First-principles data

r²SCAN+rVV10 gives the etch step (*Ge)SiF3 → *GeF + SiF2(g) (SiF2 leaving; once the site has reacted with 2 F2; Ge in place of three of the site's Si neighbours) on F-terminated Si(100)-(2×1), one F per dimer atom (surface area of 1.18 nm² per cell) (remark: this method missed its lab check on barriers; a higher saddle may lie on the way; the saddle may be that of another motion) an activation barrier of 2.95 eV, a reverse barrier (from an intermediate) of 0.88 eV and an overall barrier (largest rise from any state to a later one, desorption included) of 3.48 eV.

r²SCAN+rVV10 predicts that the reaction H(g) + Br* → HBr(g) (abstraction by a radical) at a surface Ge atom on Br-covered Ge(111) (1.25 nm² cell) (remark: this method missed its lab check on barriers; no saddle was found) has an activation barrier (from the start of the path) of 0.00 eV and an overall barrier (largest rise from any state to a later one, desorption included) of 0.36 eV.

rev-vdW-DF2//r²SCAN+rVV10 predicts that the reaction nPrCOOH → C4H7O2* + H* (by O-H scission, opening one of the surface's Si-O bonds; nPrCOOH = butanoic acid) on methylated amorphous SiO2 (a model of SiOCH), with 2.8 Si-CH3 and 1.4 OH per nm² (1.45 nm² cell) (remark: r2SCAN+rVV10 missed its lab check on barriers; one patch of a glass that a learned potential made; the slab may have a lower form) has an activation barrier (from the adsorbed state) of 1.72 eV and a transition-state energy (relative to the separated reactants) of 0.81 eV.

rev-vdW-DF2//r²SCAN+rVV10 predicts that the reaction O-WF5* + H2O → O-WF4(OH)* + HF (co-reactant's ligand exchange; following O-H* + WF6 → O-WF5* + HF; the grafted W is bonded to one O and one OH of the surface) on amorphous InGaZnO4 with 6.9 OH per nm² (1.16 nm² cell) (remark: r2SCAN+rVV10 missed its lab check on barriers; one patch of a glass that a learned potential made) has an activation barrier (from the adsorbed state) of 1.03 eV, a transition-state energy (relative to the separated reactants) of 0.20 eV and a reverse barrier (from the adsorbed products) of 0.60 eV.

PBE0-D3(BJ) on r²SCAN+rVV10 geometries predicts that the reaction Si-Si + H2 → Si-H + H-Si of one molecule with one Si-Si bond in hydrogenated amorphous silicon carbide (SiC:H) with 42% H (modelled as Si40C44H60) (mean over 3 typical bonds) (remark: barely checked against measurements; the glass is a bond-switching model; probably about 0.2 eV too low, to judge by coupled cluster on molecules; at some sites a higher saddle may lie on the way; at some sites the search may have missed a lower form; at some sites the molecule is no longer intact at the start) has an activation barrier (from the molecule's lowest state beside the bond) of 2.51 eV.

rev-vdW-DF2//r²SCAN+rVV10 gives the reaction TiCl4 → TiCl3* + Cl* (dissociative adsorption) on Mo(110), with half a layer of O in threefold hollows (2×1) (1.12 nm² cell) (remark: r2SCAN+rVV10 missed its lab check on barriers; a higher saddle may lie on the way; the saddle covers only a later part of the step) an activation barrier (from the start of the path) of 0.00 eV, a transition-state energy (relative to the separated reactants) of -1.74 eV and a reverse barrier of 0.40 eV.

r²SCAN+rVV10 predicts that the reaction Si-C + NH3 → Si-NH2 + H-C of one molecule with one Si-C bond in hydrogenated a-SiCN containing 21 atom % H (Si46N32C26H28 supercell) (one representative site, d(Si–C) = 1.9 Å, attacked Si bound to 2 N + 2 C, leaving C to 2 H + 2 Si, ∠Si–C–X = 107°, 110°, 112°) (remark: barely checked against measurements; the glass is a bond-switching model; other bonds change too; this glass's gap and easiest reactions may be those of defects; probably about 0.2 eV too low, to judge by coupled cluster on molecules; the highest of 2 saddles; includes the molecule's move from another atom, where it may react more easily; a higher saddle may lie on the way) has an activation barrier (from the molecule's lowest state beside the bond) of 0.76 eV.

HSE06-D3(BJ)//r²SCAN+rVV10 predicts that the reaction O-H* + Mo(PhEt)2 → O-Mo(PhEt)(PhEt·H)* (Mo(PhEt)2 = bis(ethylbenzene)molybdenum) at a full inhibitor layer of (dimethylamino)trimethylsilane (bound by SiMe3(NMe2) + H* → SiC3H9* + C2H7N; 2.7 per nm²) on amorphous Al2O3 with 7.2 OH per nm² (1.11 nm² cell) (remark: not checked against measurements; a spectator ligand has slipped on or left its metal; crowded by its periodic images; one patch of a glass that a learned potential made; the slab has a lower form) has an activation barrier (from the adsorbed state) of 4.53 eV.

rev-vdW-DF2//r²SCAN+rVV10 predicts that the reaction C3H9OSi* + H* → C3H10OSi at a full inhibitor layer of methoxytrimethylsilane (bound by SiMe3(OMe) + H* → SiC3H9* + CH4O; 2.5 per nm²) on amorphous HfO2 surface bearing 6.7 OH groups per nm² (A = 1.19 nm² per cell) (remark: r2SCAN+rVV10 missed its lab check on layers' densities and losses; one patch of a glass that a learned potential made) has an activation barrier of 0.73 eV, a reaction energy (to the adsorbed products) of 0.72 eV, a reaction energy (to the separated products) of 2.01 eV and a desorption energy of the gaseous product of 1.30 eV.

rev-vdW-DF2//r²SCAN+rVV10 gives the reaction Ru(EtCp)2 → C14H17Ru* + H* (by C-H scission, on the surface's metal atoms; Ru(EtCp)2 = bis(ethylcyclopentadienyl)ruthenium) at a full inhibitor layer of butanethiol (bound by BuSH → C4H9S* + ½ H2; 5.6 per nm²) on pristine (100) surface of TiN (A = 1.78 nm² per cell) (remark: not checked against measurements; from a constrained structure, not a true saddle; its electronic state is in doubt; the inhibitors move aside, over an unknown barrier; the reference layer relaxed to a lower form) an activation barrier (from the adsorbed state) of 4.35 eV.

optB88-vdW//r²SCAN+rVV10 gives the reaction BuPO3H2 → O2P(OH)Bu* + H* (by O-H scission; BuPO3H2 = butylphosphonic acid) on clean Ru(0001) (A = 1.01 nm² per cell) (remark: r2SCAN+rVV10 missed its lab check on barriers) an activation barrier (from the adsorbed state) of 0.35 eV and a transition-state energy (relative to the separated reactants) of -1.22 eV.

r²SCAN+rVV10 gives the reaction Ru(acac)2(CO)2 → Ru(acac)2(CO)* + CO (Ru(acac)2(CO)2 = bis(acetylacetonato)dicarbonylruthenium) on β-Si3N4(0001) with 6.0 OH and 6.0 NH per nm² (1.50 nm² cell) (remark: this method missed its lab check on barriers; a lower path may exist; the saddle may be that of another motion; the slab has a lower form) an activation barrier (from the adsorbed state) of 2.15 eV and a transition-state energy (relative to the separated reactants) of 1.23 eV.

RPBE//r²SCAN+rVV10 gives the etch step *AlF2 + *F → AlF3(g) (the Al is an adatom, and takes F from the terrace) on NiAl(110) with a terrace F coverage of 4.3 nm⁻² (surface area of 0.92 nm² per cell) (remark: not checked against measurements; the saddle may be that of another motion) an activation barrier of -0.11 eV, a reverse barrier (from the adsorbed products) of 0.66 eV and an overall barrier (largest rise from any state to a later one, desorption included) of 0.89 eV.

rev-vdW-DF2//r²SCAN+rVV10 gives the reaction Br* + H* → HBr(g) (recombinative desorption) at two neighbouring atoms of a step's edge (Si-Br and Ge-H) on H-covered Si(001)-(2×1) with unrebonded SB step edges, apart from the reacting sites (A = 4.73 nm² per surface cell) (remark: r2SCAN+rVV10 missed its lab check on barriers; a spin crossing wasn't calculated; a state with two lone dangling bonds may have a lower, spin-polarized form; its electronic state is in doubt; no saddle was found) an activation barrier of 2.79 eV.

r²SCAN+rVV10 gives the reaction Si(nPr)(OMe)3 → C6H15O3Si* + H* (by C-H scission; Si(nPr)(OMe)3 = trimethoxy(propyl)silane) on clean Pt(111) (A = 1.07 nm² per cell) (remark: this method missed its lab check on barriers; its electronic state is in doubt) an activation barrier (from the adsorbed state) of 0.74 eV and a transition-state energy (relative to the separated reactants) of -0.75 eV.

r²SCAN+rVV10 gives the reaction HfCp(NMe2)3 → C11H22HfN3* + H* (by C-H scission; HfCp(NMe2)3 = (cyclopentadienyl)tris(dimethylamido)hafnium) on clean W(110) (A = 1.13 nm² per cell) (remark: this method missed its lab check on barriers; crowded by its periodic images; the adsorbed molecule has a nearly broken bond) an activation barrier (from the adsorbed state) of 0.95 eV.

rev-vdW-DF2//r²SCAN+rVV10 predicts that the reaction Cl* + H* → HCl(g) (recombinative desorption) at the two atoms of one dimer (Si-Cl and Si-H) on Si(001)-2×1 surface with a single subsurface As atom beneath the reactive site, otherwise clean (A = 2.36 nm² per surface cell) (remark: r2SCAN+rVV10 missed its lab check on barriers; a lower path may exist; no saddle was found) has an activation barrier of 2.65 eV.

HSE06-D3(BJ)//r²SCAN+rVV10 predicts that the ligand transfer F* + HCl → Cl* + HF, which hands Cl to a top Li atom (originally bonded to 5 F) on LiF(100) slab (surface area of 1.18 nm² per cell) (remark: r2SCAN+rVV10 missed its lab check on barriers; a lower path may exist) has an activation barrier (from the adsorbed state) of 0.76 eV, a transition-state energy (relative to the separated reactants) of 0.38 eV and a reverse barrier (from the adsorbed products) of 0.66 eV.

optB88-vdW//r²SCAN+rVV10 gives the reaction HfCp(NMe2)3 → C11H22HfN3* + H* (by C-H scission; HfCp(NMe2)3 = (cyclopentadienyl)tris(dimethylamido)hafnium) on clean Cu(111) (A = 0.88 nm² per cell) (remark: r2SCAN+rVV10 missed its lab check on barriers; crowded by its periodic images) an activation barrier (from the adsorbed state) of 0.47 eV.

rev-vdW-DF2//r²SCAN+rVV10 predicts that the reaction Cl* + H* → HCl(g) (recombinative desorption) at the two atoms of one dimer (Si-Cl and Si-H) on H-passivated Si0.25Ge0.75(001)-2×1, except at the reaction site (A = 2.51 nm² per surface cell) (remark: r2SCAN+rVV10 missed its lab check on barriers; one random arrangement of the alloy) has an activation barrier of 2.44 eV, a reverse barrier (from the adsorbed products) of 0.00 eV and an overall barrier (largest rise from any state to a later one, desorption included) of 2.70 eV.

HSE06-D3(BJ)//r²SCAN+rVV10 with a ωB97M-V cluster correction gives the reaction Ge2H6(g) → GeH3* + GeH3* (dissociative adsorption) at the two atoms of one dimer (bare Si and bare Si) on Si(001)-2×1 with H background coverage around the reaction site and one C surface atom at the nearest like site not bonded to that site (A = 2.36 nm² per surface cell) (remark: r2SCAN+rVV10 missed its lab check on barriers; a lower path may exist) an activation barrier (from the adsorbed state) of 0.78 eV, a transition-state energy (relative to the separated reactants) of 0.21 eV and an overall barrier (largest rise from any state to a later one) of 0.78 eV.

r²SCAN+rVV10 gives the reaction Hf(NO3)4 → Hf(NO3)3* + NO3* on hydroxylated monoclinic ZrO2 (-111) surface with a bridging OH density of 4.5 nm⁻² (A = 1.33 nm² per cell) (remark: this method missed its lab check on barriers; a higher saddle may lie on the way; includes a rearrangement of the surface; the adsorbed molecule has a nearly broken bond) an activation barrier (from the adsorbed state) of 0.86 eV.